SCAN+rVV10 predicts that the Lu2TiO5(0 0 1) surface (No. 63) (15.4 Å thick) (remark: doubtful: it includes the strain energy of another functional's geometry) has a surface energy σ of 1.69 J/m^2.
PBEsol gives the Ru3CoNiAl5(1 1 0) surface (No. 99) (4.2 Å thick) a surface energy σ of 2.48 J/m^2.
r2SCAN predicts that the Co2P2O7(0 1 0) surface (No. 14) (4.8 Å thick) (remark: not the ground state) has a surface energy σ of 0.75 J/m^2.
PET-MAD-S 1.6 (machine-learned potential) predicts that the rock-salt InAs(1 1 0) surface (No. 225) (8.0 Å thick) has a surface energy σ of 0.58 J/m^2. Experimentally, InAs (F-43m) has a surface energy of 0.43 J/m² (single crystal, (110) face, indentation).
PBEsol gives the CsNiBr3(11-20) surface (No. 194) (11.1 Å thick) a surface energy σ of 0.16 J/m^2.
mBEEF predicts that the MgY2F8(0 1 0) surface (No. 12) (10.5 Å thick) (remark: doubtful: it includes the strain energy of another functional's geometry) has a surface energy σ of 0.71 J/m^2.
WC predicts that the V8Mo4Cr(0 0 1) surface (No. 12) (9.1 Å thick) (remark: doubtful: it includes the strain energy of another functional's geometry) has a surface energy σ of 3.41 J/m^2.
PET-OMat-S (machine-learned potential) gives the (001) surface of In2BiTe (Cmcm) (12.3 Å film) a surface energy σ of 0.12 J/m^2.
r2SCAN+rVV10 gives the W2Mo8Cr(1 0 0) surface (No. 12) (7.6 Å thick) a surface energy σ of 4.09 J/m^2.
PET-OMat-S (machine-learned potential) gives the Fe2CoB2(1 0 1) surface (No. 127) (5.0 Å thick) a surface energy σ of 2.82 J/m^2.
PBEsol predicts that the MoCoNi2(1 0 0) surface (No. 139) (5.2 Å thick) has a surface energy σ of 3.14 J/m^2.
PBEsol gives the (110) surface of Au3Ag2 (I4/mmm) (6.1 Å film) a surface energy σ of 1.19 J/m^2.
PET-OMat-S (machine-learned potential) predicts that the AgCu3In(0 0 1) surface (No. 2) (12.1 Å thick) has a surface energy σ of 0.85 J/m^2.
MS-PBEl predicts that the RuPt2Al4(0001) surface (No. 166) (13.7 Å thick) (remark: doubtful: it includes the strain energy of another functional's geometry) has a surface energy σ of 1.62 J/m^2.
PBEsol predicts that the (11-20) surface of InBP2 (R3m) (5.4 Å film) has a surface energy σ of 0.33 J/m^2.
MACE-MPA-0 (machine-learned potential) predicts that the Ni8SnAs2(0 0 1) surface (No. 2) (18.0 Å thick) has a surface energy σ of 1.52 J/m^2.